Computed values

fluorinated monoclinic HfO2(-111), with 18.3 F per nm², surface F atom (bonded to Hf; 0.5 Å below the adsorbate-free surface's top heavy atom) beside reacted AlMe3 (split into CH3Al (on F) and C2H6 (with no bond to the surface)), coverage 0.76 per nm² by r2SCAN+rVV10 (remark: the surface is metastable, as it has a lower form; other products may be lower) => internuclear distance of the fluorine-hafnium bond 1.92 Å